Simulation summary

## CuAu3Ga2Al2Te8 (P2)
r2SCAN results
energy of formation: -0.33 eV per atom